DFT results

monoclinic NbPd(100) surface in C2/m, 4.5-Å-thick slab
functional: r2SCAN
remark: doubtful
density of states within about 0.2 eV of the Fermi level: 0.753 states/eV per atom

tetragonal ZrTiAg in P4/nmm
functional: r2SCAN
density of states within about 0.2 eV of the Fermi level: 0.767 states/eV per atom

Sr2CoPtO6 in I4/m
functional: r2SCAN
remark: doubtful: it relaxed to a cell whose proportions differ from the given one's by over 8%
density of states within about 0.2 eV of the Fermi level: 0.448 states/eV per atom
spin polarisation near the Fermi level: -97.57 %
largest spin moment on one atom: 2.999 μB

tetragonal Zr₄Al(001) surface in I4/m, 6.4-Å-thick slab
functional: r2SCAN+rVV10
density of states within about 0.2 eV of the Fermi level: 1.082 states/eV per atom